Calculated properties

We ran HSE06 on r2SCAN geometries on a single interstitial Zn atom in a-AlN (charge state +1, EF at midgap, averaged over the lowest-energy site of each cell) (remark: not checked against measurements; a learned potential made the glass) and found that its solution energy with a gas-phase Zn atom as reference is 0.28 eV.
When the reaction O-[C4H12NSi]* + Ti(NMe2)4 → O-Ti(NMe2)3* + [C4H12NSi]NMe2 (Ti(NMe2)4 = tetrakis(dimethylamido)titanium) at a full inhibitor layer of bis(dimethylamino)dimethylsilane (bound by SiMe2(NMe2)2 + H* → SiC4H12N* + C2H7N; 2.1 per nm²) on amorphous SiO2 with 4.1 OH per nm² (1.45 nm² cell) is calculated with r2SCAN+rVV10 (remark: not checked against measurements; an unconfirmed saddle; one patch of a glass that a learned potential made; the slab has a lower form), the transition-state energy referenced to the reactants at infinite separation is 1.51 eV and the activation energy from the adsorbed state is 2.23 eV.
We ran HSE06 + transition-state theory with a kT/h prefactor on an N vacancy near the interface of Al2O3 on GaN(0001) (6.2 Å into the GaN from interface 2, the N face, (000-1), of GaN against Al2O3, total charge +2, reaction: H in the N vacancy → the vacancy + H on a nearby anion) (remark: one path at one site in one model; the products have a lower arrangement; not checked against measurements) and found that its log10 of the ZPE-corrected reverse rate constant in s⁻¹ at 125 °C is 2.4 and its log10 of the ZPE-corrected reverse rate constant in s⁻¹ at 400 °C is 6.9.
We ran DFT-HSE06 on V_O in a-In-Ga-Zn-O (In:Ga:Zn = 4:1:1) (avg. of 6 O sites, NN = 4 In) (remark: a learned potential made the glass; probably too shallow; leaves out levels buried in the valence band; some of its traps are shallow in r2SCAN, and may ionise in a larger cell) and found that its filled Kohn-Sham defect level relative to the conduction band minimum, charge 0 is -1.00 eV.
When gaseous Zr(NH2) (name: amidozirconium) is calculated with binary-encounter-Bethe (BEB) theory on Hartree-Fock orbitals with an ωB97M-V threshold (remark: not checked against measurements; Hartree-Fock's electronic state may differ from DFT's; a ground state's spin is unsure), the electron-impact total ionization cross section (TICS) at 8 eV is 1.19 Å², the electron-impact total ionization cross section (TICS) at 10 eV is 2.48 Å², the electron-impact total ionization cross section (TICS) at 12 eV is 3.61 Å², the electron-impact total ionization cross section (TICS) at 15 eV is 4.99 Å², the electron-impact total ionization cross section (TICS) at 20 eV is 6.65 Å² and the electron-impact total ionization cross section (TICS) at 30 eV is 8.28 Å².
We ran r2SCAN-D4//PBE0-D3(BJ) on the gas-phase reaction Cr(acac)3 + NH3 → Cr(NH2)(acac)2 + Hacac (acac: acetylacetonato) (remark: not checked against measurements) and found that its enthalpy of reaction at 298 K is 158.8 kJ mol⁻¹.
We ran LAK on r2SCAN geometries on an O atom (neighbours Ga at 1.85 Å (which has 4 O), Zn at 2.02 Å (4 O), Zn at 2.05 Å (4 O), Zn at 2.15 Å (5 O); 2.3 Å from the defect) at interstitial H (charge 0; as H on metal; nearest metals Zn at 1.8 Å, Zn at 1.9 Å, Ga at 2.5 Å, Ga at 3.2 Å and Zn at 3.5 Å) in amorphous Ga-Zn-O with Ga:Zn = 1:1 (remark: a learned potential made the glass; the structure isn't a minimum in HSE06; this form is never the stable one in HSE06) and found that its ¹⁷O a_iso is -57.0 MHz, its ¹⁷O hyperfine principal value (smallest in magnitude) is -28.0 MHz, its principal value of A(¹⁷O) with the second-largest magnitude is -28.0 MHz and its principal value of A(¹⁷O) with the largest magnitude is -115 MHz.
We ran RPBE//rev-vdW-DF2 on the surface step RuCl* + H* → Ru* + HCl* on the Ru(0001) surface (remark: this method puts whole depositions too far uphill) and found that its reaction energy with each species adsorbed separately is 2.00 eV.
We ran LAK on r2SCAN geometries on an O atom (bonded to 1 In, 1 Ga and 1 Zn; 3.29 Å from the defect) at an O vacancy (charge +2; the missing O was bonded to 2 In, 1 Ga and 1 Zn; nearest metals In at 2.0 Å, Zn at 2.1 Å, Ga at 2.3 Å, In at 2.8 Å and In at 2.8 Å) in a-InGaZnO4 (cooling rate 3 K/ps) (remark: such values missed their lab check; a learned potential made the glass; includes a lasting rearrangement of the glass) and found that its ¹⁷O C_Q is 5.18 MHz.
When zinc blende AlN with Zn on 16.7% of the cation sites and Zr on 16.7% of the cation sites (stress-free, one quasi-random Al32Zn8Zr8N48 cell) is calculated with r2SCAN+rVV10, the cell volume normalised by the number of cation sites is 22.80 Å³.
We ran transition-state theory on HSE06-D3(BJ)//r2SCAN+rVV10 on the reaction H* + H* → H2(g) (recombinative desorption) at two bonded surface atoms (Ga-H and As-H) on otherwise uncovered (110) surface of Al0.5Ga0.5As (surface cell area 1.36 nm²) (remark: r2SCAN+rVV10 missed its lab check on barriers; a higher saddle may lie on the way; one random arrangement of the alloy) and found that its log10(k/s⁻¹) at 400 °C is 2.8, its log10(k/s⁻¹) at 550 °C is 4.7 and its log10(k/s⁻¹) at 700 °C is 6.0.
When SiH3(NMe2) adsorbed on Si(111), with one H on each top Si atom (molecularly adsorbed at 0.87 per nm²) is calculated with RPA+rSE@PBEsol//r2SCAN+rVV10 (remark: not checked against measurements), the adsorption energy (negative if bound) is -0.29 eV.